Relaxed structures from a DFT study of interstitial Al at the perfect screw dislocation in Si (Fd-3m)

They can include metastable forms and reference structures, such as a clean host or a free molecule. Learned potentials proposed many of the starting structures, and made any amorphous part.

The defect in the dipole's cell (AlSi576, charge +1), relaxed in r2SCAN:
577
Lattice="20.3435 -18.8596 1.9249 19.8426 18.8596 -1.9245 0 0 15.3992" pbc="T T T"
Si 28.888 9.825 -0.951
Si 13.285 8.961 -0.692
Si 26.653 9.089 -0.725
Si 13.28 6.606 -0.626
Si 15.503 9.771 -0.553
Si 24.411 13.013 -0.572
Si 17.763 5.876 -0.459
Si 24.431 5.933 -0.525
Si 19.973 9.041 -0.491
Si 22.193 9.848 -0.532
Si 15.504 12.129 -0.524
Si 22.188 12.206 -0.483
Si 19.98 6.684 -0.446
Si 17.722 12.933 -0.446
Si 17.791 3.522 -0.317
Si 17.702 15.288 -0.317
Si 19.912 16.105 -0.293
Si 13.572 -0.452 0.05
Si 15.737 0.363 -0.027
Si 39.062 0.387 0.007
Si 19.851 18.457 -0.047
Si 5.596 0.442 0.08
Si 24.651 -3.497 0.4
Si 13.505 -2.81 0.36
Si 28.821 0.542 0.369
Si 5.487 2.786 0.357
Si 34.527 3.477 0.384
Si 26.875 -2.685 0.547
Si 32.305 2.656 0.511
Si 11.32 -3.698 0.645
Si 7.719 3.507 0.608
Si 11.307 -6.017 0.72
Si 7.71 5.881 0.703
Si 29.144 -6.675 0.839
Si 30.001 6.698 0.87
Si 30.014 9.052 0.933
Si 9.054 -6.677 1.046
Si 9.925 6.649 1.05
Si 9.925 9.012 0.969
Si 31.359 -5.907 1.178
Si 27.755 6.012 1.178
Si 12.162 9.754 1.187
Si 25.541 9.859 1.247
Si 31.353 -3.53 1.271
Si 27.693 3.691 1.295
Si 14.411 5.839 1.344
Si 25.544 12.222 1.305
Si 6.763 -2.662 1.379
Si 12.205 2.676 1.35
Si 16.632 6.644 1.44
Si 23.318 6.712 1.412
Si 16.626 9.001 1.388
Si 23.316 9.069 1.377
Si 18.846 9.806 1.433
Si 14.379 12.911 1.387
Si 4.544 -3.484 1.5
Si 33.582 -2.8 1.519
Si 14.426 3.483 1.493
Si 21.101 5.905 1.487
Si 18.839 12.161 1.474
Si 21.056 12.969 1.465
Si 10.286 -0.548 1.603
Si 18.913 2.736 1.643
Si 25.527 2.79 1.552
Si 21.122 3.55 1.624
Si 21.029 15.323 1.604
Si 33.477 -0.455 1.809
Si 23.336 -0.384 1.925
Si 2.197 0.417 1.905
Si 12.406 0.353 1.884
Si 18.992 0.386 1.907
Si 25.5 0.433 1.859
Si 35.702 0.364 1.906
Si 16.785 -0.431 1.956
Si 6.675 -0.338 2.027
Si 19.16 -16.121 2.179
Si 21.37 -15.305 2.201
Si 21.278 -3.541 2.21
Si 16.834 -2.784 2.186
Si 21.348 -12.95 2.332
Si 19.089 -6.7 2.338
Si 21.307 -5.895 2.349
Si 14.621 -3.587 2.29
Si 23.488 -2.725 2.259
Si 35.656 2.706 2.26
Si 4.362 3.575 2.283
Si 16.883 -12.218 2.373
Si 23.567 -12.148 2.407
Si 16.876 -9.859 2.424
Si 23.565 -9.79 2.44
Si 19.098 -9.056 2.381
Si 14.633 -5.941 2.42
Si 14.658 -13.019 2.465
Si 25.79 -6.629 2.514
Si 10.155 -2.771 2.512
Si 12.413 -9.084 2.626
Si 25.785 -8.985 2.577
Si 12.417 -6.736 2.632
Si 28.042 -3.498 2.584
Si 31.141 3.488 2.554
Si 28.027 -5.866 2.702
Si 8.814 2.867 2.655
Si 31.149 5.854 2.701
Si 8.71 0.562 2.931
Si 28.788 0.551 2.871
Si 28.888 9.843 2.91
Si 7.934 -5.861 3.039
Si 11.059 5.846 3.042
Si 32.51 -6.754 3.1
Si 28.899 2.863 3.102
Si 26.66 9.082 3.149
Si 7.946 -3.493 3.155
Si 30.248 -2.773 3.217
Si 11.062 3.48 3.183
Si 13.285 6.626 3.227
Si 26.655 6.722 3.165
Si 13.282 8.985 3.158
Si 24.433 5.937 3.336
Si 15.504 9.777 3.296
Si 22.189 9.841 3.316
Si 15.499 12.134 3.323
Si 24.407 13.002 3.268
Si 34.713 -3.591 3.438
Si 17.756 5.869 3.389
Si 19.974 6.678 3.401
Si 19.969 9.034 3.357
Si 22.186 12.198 3.364
Si 17.717 12.939 3.405
Si 36.925 -2.786 3.547
Si 3.395 -2.717 3.483
Si 15.564 2.697 3.476
Si 17.779 3.512 3.53
Si 24.435 3.583 3.476
Si 17.695 15.295 3.535
Si 22.232 2.768 3.575
Si 19.905 16.108 3.562
Si 26.754 -0.345 3.742
Si 3.24 -0.378 3.821
Si 36.876 -0.432 3.78
Si 15.609 0.355 3.831
Si 22.291 0.418 3.838
Si 39.082 0.386 3.832
Si 19.83 18.457 3.828
Si 13.383 -0.459 3.932
Si 20.102 -0.403 3.863
Si 5.406 0.437 3.898
Si 32.498 0.361 3.855
Si 22.495 -16.093 4.099
Si 18.031 -15.342 4.136
Si 17.951 -3.57 4.127
Si 20.162 -2.755 4.106
Si 30.389 -0.559 4.149
Si 24.633 -3.492 4.245
Si 13.491 -2.802 4.209
Si 5.473 2.794 4.208
Si 34.519 3.491 4.247
Si 18.008 -12.986 4.276
Si 24.687 -12.932 4.334
Si 20.228 -12.179 4.266
Si 20.221 -9.822 4.308
Si 15.755 -6.725 4.332
Si 22.436 -6.66 4.299
Si 17.974 -5.924 4.257
Si 13.537 -12.238 4.436
Si 15.757 -9.082 4.364
Si 22.443 -9.019 4.35
Si 24.659 -5.854 4.395
Si 26.852 -2.673 4.363
Si 32.297 2.685 4.384
Si 26.91 -12.153 4.506
Si 13.538 -9.885 4.502
Si 26.91 -9.798 4.518
Si 11.259 -3.522 4.459
Si 7.658 3.683 4.494
Si 11.266 -5.896 4.557
Si 7.669 6.001 4.568
Si 29.147 -6.692 4.69
Si 30.018 6.659 4.694
Si 29.14 -9.05 4.764
Si 9.93 9.018 4.819
Si 30.019 9.023 4.768
Si 9.048 -6.656 4.908
Si 9.922 6.661 4.894
Si 31.401 -6.033 5.01
Si 27.802 5.897 5.042
Si 31.416 -3.713 5.074
Si 27.801 3.524 5.141
Si 12.164 9.755 5.059
Si 25.528 9.875 5.093
Si 6.772 -2.694 5.2
Si 12.215 2.648 5.228
Si 14.409 5.829 5.194
Si 16.626 8.999 5.237
Si 23.31 9.072 5.228
Si 25.53 12.23 5.158
Si 14.384 12.905 5.246
Si 4.551 -3.5 5.339
Si 14.434 3.467 5.348
Si 21.094 5.909 5.337
Si 16.631 6.64 5.291
Si 23.31 6.715 5.263
Si 18.847 9.805 5.281
Si 18.843 12.163 5.32
Si 21.062 12.973 5.312
Si 33.597 -2.816 5.369
Si 25.574 2.788 5.393
Si 21.039 15.329 5.449
Si 8.691 0.531 5.452
Si 18.902 2.736 5.49
Si 21.111 3.554 5.474
Si 33.67 -0.457 5.68
Si 6.571 -0.37 5.732
Si 18.97 0.385 5.735
Si 25.675 0.445 5.679
Si 16.78 -0.435 5.761
Si 23.455 -0.375 5.772
Si 2.194 0.415 5.804
Si 35.832 0.361 5.765
Si 12.303 0.324 5.878
Si 19.165 -16.124 6.021
Si 21.377 -15.314 6.045
Si 16.826 -2.785 6.027
Si 14.615 -3.593 6.135
Si 21.286 -3.532 6.064
Si 23.502 -2.719 6.115
Si 35.678 2.701 6.1
Si 4.358 3.572 6.138
Si 21.353 -12.958 6.179
Si 16.884 -12.21 6.225
Si 19.099 -9.05 6.233
Si 19.092 -6.694 6.192
Si 21.312 -5.888 6.201
Si 14.662 -13.012 6.324
Si 23.572 -12.156 6.257
Si 16.878 -9.853 6.275
Si 23.564 -9.801 6.289
Si 14.632 -5.947 6.261
Si 12.407 -9.085 6.446
Si 25.791 -9.021 6.421
Si 12.408 -6.728 6.433
Si 25.784 -6.659 6.356
Si 28.006 -3.513 6.401
Si 8.822 2.753 6.361
Si 31.128 3.49 6.434
Si 28.009 -5.879 6.542
Si 10.164 -2.88 6.506
Si 31.137 5.859 6.558
Si 30.379 -0.6 6.656
Si 28.89 9.82 6.747
Si 10.268 -0.575 6.782
Si 7.916 -5.855 6.898
Si 30.257 -2.907 6.914
Si 11.042 5.843 6.886
Si 32.514 -6.757 6.984
Si 7.916 -3.491 7.035
Si 11.03 3.476 7.005
Si 26.65 6.729 6.967
Si 13.286 8.958 7.008
Si 26.656 9.08 6.973
Si 28.922 2.763 7.083
Si 13.28 6.604 7.074
Si 15.504 9.769 7.147
Si 24.409 13.016 7.126
Si 17.762 5.877 7.242
Si 24.435 5.933 7.176
Si 19.971 9.041 7.209
Si 22.192 9.849 7.168
Si 15.505 12.126 7.176
Si 22.187 12.207 7.217
Si 34.714 -3.6 7.29
Si 3.413 -2.717 7.324
Si 15.581 2.705 7.336
Si 24.446 3.579 7.308
Si 19.979 6.685 7.254
Si 17.722 12.931 7.254
Si 36.922 -2.789 7.407
Si 22.236 2.768 7.411
Si 17.79 3.523 7.386
Si 17.702 15.285 7.383
Si 19.912 16.105 7.407
Si 32.401 0.321 7.553
Si 22.287 0.415 7.646
Si 3.37 -0.374 7.678
Si 20.081 -0.403 7.692
Si 26.66 -0.379 7.724
Si 36.872 -0.441 7.678
Si 15.737 0.364 7.674
Si 39.061 0.385 7.708
Si 19.851 18.456 7.654
Si 13.572 -0.452 7.75
Si 5.595 0.442 7.78
Si 28.786 0.527 7.938
Si 22.489 -16.092 7.959
Si 18.044 -15.337 7.98
Si 17.943 -3.564 7.974
Si 20.154 -2.754 7.952
Si 18.014 -12.984 8.122
Si 20.232 -12.179 8.112
Si 22.435 -6.666 8.148
Si 17.966 -5.92 8.106
Si 24.637 -3.511 8.095
Si 13.505 -2.81 8.06
Si 5.486 2.786 8.057
Si 34.534 3.474 8.084
Si 24.688 -12.932 8.194
Si 20.222 -9.824 8.155
Si 15.753 -9.079 8.215
Si 22.443 -9.022 8.198
Si 15.747 -6.723 8.184
Si 24.658 -5.87 8.24
Si 26.859 -2.708 8.231
Si 32.318 2.645 8.201
Si 13.527 -12.225 8.288
Si 13.524 -9.861 8.349
Si 11.32 -3.699 8.344
Si 7.718 3.507 8.307
Si 26.904 -12.135 8.404
Si 26.906 -9.786 8.395
Si 11.307 -6.018 8.419
Si 7.71 5.881 8.403
Si 29.143 -6.686 8.533
Si 29.142 -9.047 8.615
Si 30.017 6.678 8.55
Si 30.022 9.038 8.624
Si 9.055 -6.68 8.745
Si 9.925 6.648 8.75
Si 9.925 9.011 8.67
Si 31.372 -5.956 8.861
Si 31.384 -3.599 8.916
Si 27.732 3.689 8.939
Si 27.767 6.012 8.882
Si 12.163 9.748 8.891
Si 25.54 9.863 8.938
Si 14.409 5.842 9.047
Si 25.543 12.225 9
Si 6.762 -2.66 9.078
Si 12.204 2.677 9.05
Si 16.631 6.645 9.141
Si 23.32 6.714 9.11
Si 16.625 9.001 9.089
Si 23.316 9.071 9.076
Si 18.845 9.807 9.133
Si 14.382 12.905 9.089
Si 4.543 -3.482 9.199
Si 33.588 -2.817 9.217
Si 25.556 2.796 9.241
Si 14.424 3.485 9.194
Si 21.102 5.906 9.186
Si 18.838 12.162 9.174
Si 21.055 12.97 9.165
Si 10.286 -0.547 9.302
Si 18.918 2.736 9.344
Si 21.13 3.55 9.325
Si 21.028 15.323 9.304
Si 33.474 -0.47 9.492
Si 23.339 -0.383 9.628
Si 2.197 0.417 9.606
Si 12.406 0.354 9.584
Si 18.991 0.387 9.611
Si 25.503 0.44 9.557
Si 35.7 0.351 9.609
Si 16.784 -0.431 9.658
Si 6.675 -0.337 9.727
Si 19.161 -16.123 9.874
Si 21.371 -15.306 9.898
Si 21.278 -3.541 9.91
Si 16.834 -2.784 9.887
Si 21.346 -12.952 10.031
Si 19.089 -6.7 10.038
Si 21.307 -5.895 10.049
Si 14.621 -3.587 9.991
Si 23.489 -2.726 9.957
Si 35.669 2.697 9.95
Si 4.361 3.574 9.983
Si 16.884 -12.218 10.072
Si 23.564 -12.152 10.107
Si 16.876 -9.86 10.123
Si 23.562 -9.795 10.139
Si 19.098 -9.056 10.08
Si 14.633 -5.942 10.12
Si 14.66 -13.023 10.162
Si 25.782 -6.642 10.211
Si 10.155 -2.77 10.211
Si 31.169 3.495 10.245
Si 12.415 -9.086 10.323
Si 25.781 -8.994 10.276
Si 12.418 -6.737 10.331
Si 28.013 -3.526 10.268
Si 28.019 -5.89 10.399
Si 8.813 2.868 10.355
Si 31.151 5.861 10.404
Si 28.801 0.5 10.486
Si 8.71 0.562 10.631
Si 28.891 9.842 10.6
Si 7.934 -5.86 10.736
Si 11.059 5.847 10.743
Si 32.514 -6.763 10.803
Si 30.253 -2.915 10.839
Si 28.912 2.856 10.788
Si 26.659 9.096 10.842
Si 7.946 -3.492 10.854
Si 11.061 3.481 10.883
Si 13.284 6.63 10.931
Si 26.651 6.743 10.851
Si 13.279 8.991 10.866
Si 24.437 5.942 11.033
Si 15.504 9.778 10.998
Si 22.19 9.842 11.015
Si 15.499 12.134 11.027
Si 24.407 13.003 10.966
Si 34.713 -3.598 11.139
Si 17.756 5.869 11.089
Si 19.974 6.679 11.1
Si 19.969 9.035 11.056
Si 22.186 12.198 11.064
Si 17.717 12.939 11.107
Si 36.925 -2.79 11.248
Si 3.394 -2.716 11.182
Si 15.565 2.697 11.175
Si 17.78 3.513 11.228
Si 24.461 3.588 11.17
Si 17.694 15.295 11.238
Si 22.251 2.77 11.272
Si 19.905 16.108 11.262
Si 26.769 -0.355 11.427
Si 3.241 -0.377 11.52
Si 36.877 -0.437 11.481
Si 15.608 0.356 11.531
Si 22.301 0.42 11.542
Si 39.083 0.384 11.533
Si 19.832 18.458 11.528
Si 13.382 -0.458 11.631
Si 20.109 -0.401 11.564
Si 5.406 0.438 11.599
Si 32.506 0.359 11.55
Si 30.436 -0.738 11.727
Si 22.495 -16.093 11.798
Si 18.04 -15.345 11.833
Si 17.954 -3.568 11.827
Si 20.166 -2.753 11.807
Si 24.636 -3.492 11.942
Si 13.492 -2.801 11.908
Si 5.473 2.795 11.909
Si 34.559 3.501 11.939
Si 18.007 -12.988 11.975
Si 24.686 -12.932 12.034
Si 20.228 -12.18 11.966
Si 20.221 -9.822 12.007
Si 22.443 -9.019 12.05
Si 15.756 -6.724 12.032
Si 22.438 -6.66 11.999
Si 17.975 -5.923 11.957
Si 13.542 -12.239 12.134
Si 15.759 -9.081 12.064
Si 24.662 -5.855 12.094
Si 26.86 -2.682 12.062
Si 32.321 2.724 12.092
Si 26.91 -12.153 12.206
Si 13.539 -9.884 12.201
Si 26.909 -9.799 12.219
Si 11.259 -3.521 12.158
Si 7.658 3.684 12.194
Si 11.267 -5.895 12.254
Si 7.669 6.003 12.269
Si 29.145 -6.694 12.392
Si 30.02 6.679 12.395
Si 29.139 -9.051 12.466
Si 9.929 9.021 12.522
Si 30.02 9.037 12.465
Si 9.05 -6.657 12.602
Si 9.922 6.664 12.596
Si 31.401 -6.039 12.714
Si 27.793 5.949 12.735
Si 31.413 -3.72 12.781
Al 29.914 1.508 12.82
Si 12.159 9.77 12.767
Si 25.528 9.88 12.792
Si 6.772 -2.694 12.898
Si 12.214 2.648 12.928
Si 27.793 3.588 12.854
Si 14.41 5.829 12.894
Si 16.627 8.999 12.937
Si 23.311 9.072 12.927
Si 25.53 12.232 12.856
Si 14.382 12.912 12.947
Si 4.551 -3.5 13.038
Si 14.434 3.467 13.047
Si 21.094 5.909 13.034
Si 16.631 6.64 12.991
Si 23.31 6.716 12.961
Si 18.848 9.805 12.981
Si 18.843 12.163 13.02
Si 21.063 12.973 13.012
Si 33.594 -2.815 13.066
Si 25.583 2.796 13.101
Si 21.039 15.329 13.149
Si 8.691 0.532 13.152
Si 18.906 2.737 13.186
Si 21.116 3.555 13.167
Si 33.664 -0.457 13.386
Si 6.572 -0.37 13.432
Si 18.971 0.386 13.434
Si 25.714 0.452 13.382
Si 16.782 -0.434 13.459
Si 23.48 -0.368 13.469
Si 2.196 0.415 13.505
Si 35.83 0.361 13.462
Si 12.303 0.324 13.578
Si 19.168 -16.126 13.722
Si 21.379 -15.314 13.746
Si 16.827 -2.784 13.726
Si 14.616 -3.591 13.834
Si 21.295 -3.526 13.764
Si 23.514 -2.712 13.817
Si 35.682 2.702 13.805
Si 4.358 3.574 13.839
Si 21.353 -12.958 13.88
Si 16.888 -12.206 13.926
Si 19.103 -9.047 13.933
Si 19.096 -6.69 13.892
Si 21.317 -5.883 13.901
Si 14.665 -13.001 14.026
Si 23.572 -12.156 13.957
Si 16.88 -9.849 13.976
Si 23.564 -9.8 13.989
Si 14.634 -5.944 13.96
Si 12.41 -9.079 14.144
Si 25.791 -9.02 14.122
Si 12.41 -6.723 14.132
Si 25.783 -6.658 14.058
Si 27.989 -3.513 14.105
Si 8.822 2.754 14.061
Si 28.008 -5.878 14.245
Si 10.164 -2.881 14.205
Si 31.157 3.577 14.154
Si 31.139 5.928 14.281
Si 30.368 -0.6 14.398
Si 10.268 -0.576 14.482
Si 7.917 -5.856 14.595
Si 30.235 -2.912 14.616
Si 11.042 5.843 14.586
Si 32.506 -6.735 14.703
Si 7.916 -3.492 14.733
Si 11.03 3.476 14.705
Si 26.641 6.743 14.672
Si 28.917 2.795 14.811
Si 34.709 -3.592 14.995
Si 3.414 -2.718 15.024
Si 15.582 2.703 15.033
Si 24.437 3.579 15.011
Si 36.919 -2.784 15.108
Si 22.23 2.768 15.109
Si 32.402 0.334 15.254
Si 22.294 0.416 15.341
Si 3.371 -0.375 15.378
Si 20.086 -0.402 15.387
Si 26.696 -0.352 15.43
Si 36.872 -0.435 15.378
Si 22.49 -16.091 15.66
Si 18.047 -15.336 15.681
Si 17.946 -3.562 15.673
Si 20.158 -2.752 15.651
Si 18.015 -12.983 15.824
Si 20.233 -12.177 15.812
Si 22.441 -6.66 15.849
Si 17.97 -5.917 15.806
Si 24.689 -12.93 15.894
Si 20.225 -9.821 15.855
Si 15.758 -9.071 15.915
Si 22.446 -9.017 15.898
Si 15.75 -6.716 15.883
Si 24.665 -5.859 15.942
Si 13.539 -12.205 15.989
Si 13.53 -9.846 16.049
Si 26.905 -12.131 16.105
Si 26.908 -9.781 16.097
Si 29.144 -9.039 16.317
